DFT results

Compound & System & Theory & Mean nearest-neighbour (NN) spacing [Å] & Distance between the outermost atomic planes [Å] & Substituent–host nearest-neighbor distance in the film [Å] \\
\hline
NbNi2Pt6 & (100) thin film, about 11 Å thick, orientation given in the ordered crystal's axes, with gold in place of the outermost platinum & DFT (PBEsol) & 2.623 & 10.21 & 2.684 \\